Simulation summary

Within HSE06, Cs5IBr4 [I4/mmm] is found to have a theoretical VBM–CBM gap of 4.97 eV.